{"formula": "PtSTe", "sg": "F-43m", "xc": "DFT (PBE)", "theoretical density [g/cm^3]": 7.593, "mean NN distance [angstrom]": 2.513, "length of lattice vector a [angstrom]": 10.75, "mean bond length between the Pt site and its 3 nearest neighbours [angstrom]": 2.426}
{"formula": "Sb2SiO5", "sg": "Imm2", "xc": "PBE+D3(BJ)", "theoretical density [g/cm^3]": 4.810, "mean NN distance [angstrom]": 1.864, "length of lattice vector a [angstrom]": 3.387, "lattice parameter b [angstrom]": 4.848, "c-axis length [angstrom]": 14.78, "mean bond length between the Si site and its 3 nearest neighbours [angstrom]": 1.572}
{"formula": "cubic HgTe", "sg": "No. 216", "xc": "DFT (PBEsol)", "theoretical density [g/cm^3]": 7.887, "mean NN distance [angstrom]": 2.821, "length of lattice vector a [angstrom]": 6.514, "mean bond length between the Hg site and its 4 nearest neighbours [angstrom]": 2.821, "measured": "density 8.081 g/cm³ (single crystal, 290 K), a = 6.462 Å (zincblende, 300 K)"}
{"formula": "orthorhombic RuCoMnNi", "sg": "No. 47", "xc": "DFT (PBE)", "theoretical density [g/cm^3]": 9.668, "mean NN distance [angstrom]": 2.545, "length of lattice vector a [angstrom]": 3.592, "lattice parameter b [angstrom]": 3.605, "c-axis length [angstrom]": 3.629, "mean bond length between the Mn site and its 12 nearest neighbours [angstrom]": 2.552}
{"formula": "cubic BaTiO3", "sg": "Pm-3m", "case": "-0.8% biaxial strain in the (001) plane", "xc": "DFT (PBE)", "theoretical density [g/cm^3]": 5.979, "mean NN distance [angstrom]": 2.170, "minimum first-shell distance around O [angstrom]": 1.999, "largest O–ligand distance in the first coordination shell [angstrom]": 2.027, "strain perpendicular to the (001) plane [%]": 0.598, "measured": "unstrained BaTiO3 (cubic, Pm-3m): density 6.017 g/cm³ (above 393 K)"}
{"formula": "monoclinic MgSnGe2As4", "sg": "No. 8", "xc": "DFT (r2SCAN)", "theoretical density [g/cm^3]": 4.845, "mean NN distance [angstrom]": 2.504, "length of lattice vector a [angstrom]": 11.69, "lattice parameter b [angstrom]": 6.088, "c-axis length [angstrom]": 6.569, "β (conventional cell) [°]": 120.4}
{"formula": "In4As3P", "sg": "P-43m", "xc": "DFT (PBE)", "theoretical density [g/cm^3]": 5.150, "mean NN distance [angstrom]": 2.632, "length of lattice vector a [angstrom]": 6.132, "mean bond length between the In site and its 4 nearest neighbours [angstrom]": 2.655}
{"formula": "Ba2SnTiO6", "sg": "Fm-3m", "case": "at 3 GPa", "xc": "DFT (PBEsol)", "theoretical density [g/cm^3]": 6.791, "mean NN distance [angstrom]": 2.153, "mean bond length between the Ba site and its 12 nearest neighbours [angstrom]": 2.853}
{"formula": "InGaSbN3", "sg": "I4mm", "xc": "DFT (PBE)", "theoretical density [g/cm^3]": 7.085, "mean NN distance [angstrom]": 2.158, "length of lattice vector a [angstrom]": 3.245, "c-axis length [angstrom]": 15.50, "mean bond length between the Sb site and its 5 nearest neighbours [angstrom]": 2.280}
{"formula": "tetragonal K2PdCl4", "sg": "No. 139", "xc": "DFT (PBEsol)", "theoretical density [g/cm^3]": 2.963, "mean NN distance [angstrom]": 2.619, "length of lattice vector a [angstrom]": 4.914, "c-axis length [angstrom]": 15.15, "mean distance between the Cl site and its first-shell neighbors [angstrom]": 2.440, "measured": "K2PdCl4 (P4/mmm): density 2.67 g/cm³ (298 K)"}
{"formula": "tetragonal MgCuAsCl", "sg": "No. 119", "xc": "DFT (PBE)", "theoretical density [g/cm^3]": 4.039, "mean NN distance [angstrom]": 2.578, "length of lattice vector a [angstrom]": 5.047, "c-axis length [angstrom]": 12.80, "mean bond length between the As site and its 2 nearest neighbours [angstrom]": 2.582}
{"formula": "orthorhombic In3NSb2", "sg": "No. 71", "xc": "DFT (PBE)", "theoretical density [g/cm^3]": 6.907, "mean NN distance [angstrom]": 2.592, "length of lattice vector a [angstrom]": 3.273, "lattice parameter b [angstrom]": 5.306, "c-axis length [angstrom]": 16.67, "mean bond length between the Sb site and its 6 nearest neighbours [angstrom]": 3.222}
{"formula": "HfZr4S10", "sg": "R-3m", "xc": "DFT (PBE)", "theoretical density [g/cm^3]": 4.693, "mean NN distance [angstrom]": 2.701, "length of lattice vector a [angstrom]": 4.420, "c-axis length [angstrom]": 54.21, "mean bond length between the S site and its 4 nearest neighbours [angstrom]": 2.708}
{"formula": "Zr3SiO8", "sg": "Immm", "xc": "DFT (r2SCAN)", "theoretical density [g/cm^3]": 5.160, "mean NN distance [angstrom]": 1.917, "length of lattice vector a [angstrom]": 6.264, "lattice parameter b [angstrom]": 6.608, "c-axis length [angstrom]": 6.683, "mean bond length between the Zr site and its 6 nearest neighbours [angstrom]": 2.098}
{"formula": "rhombohedral TaMoC2", "sg": "No. 166", "xc": "DFT (PBEsol)", "theoretical density [g/cm^3]": 11.84, "mean NN distance [angstrom]": 2.192, "length of lattice vector a [angstrom]": 3.107, "c-axis length [angstrom]": 15.14, "mean bond length between the Mo site and its 6 nearest neighbours [angstrom]": 2.191}
{"formula": "rhombohedral LiAsF6", "sg": "No. 148", "xc": "DFT (r2SCAN)", "remark": "doubtful: the pseudopotential, basis or grid may have caused an error", "theoretical density [g/cm^3]": 3.617}